Simulation summary

Crystal, Symmetry, Functional, "Electrons per atom (filled shells, Sc 3d)", "Band centre from the Fermi level (filled shells, Sc 3d) [eV]", "Electrons per atom (filled shells, Co 3d)", "Band centre from the Fermi level (filled shells, Co 3d) [eV]", "Electrons per atom (filled shells, Te 5s)", "Band centre from the Fermi level (filled shells, Te 5s) [eV]"
Sc4CoTe, P21/m, r²SCAN, 2.0, -1.45, 7.9, -1.80, 1.7, -12.76